crystal  space group  method  result
Cd₃LiPS₆  Cc  r2SCAN  Bader volume averaged over Li sites 3.8 Å^3; Bader volume averaged over Cd sites 19.5 Å^3; Bader volume averaged over P sites 10.0 Å^3; Bader volume averaged over S sites 29.5 Å^3
VRhGa  P63/mmc  r2SCAN  ⟨q_Bader⟩(V) 0.95 e; ⟨q_Bader⟩(Rh) -1.09 e; ⟨q_Bader⟩(Ga) 0.13 e
cesium rubidium sulfide (CsRbS)  P4/nmm  r2SCAN+SOC  spin splitting ΔEVB 0.00 meV; valence-band spin-splitting coefficient α 0.00 eV Å; SOC-induced conduction-band spin splitting 0.00 meV; conduction-band spin-splitting coefficient α 0.00 eV Å
sodium thulium sulfide (NaTmS₂)  R-3m  r2SCAN shifted to the HSE06 gap  ordinary index no at 589 nm (E ⊥ c) 2.33; refractive index for 589 nm light polarised parallel to the c-axis 2.20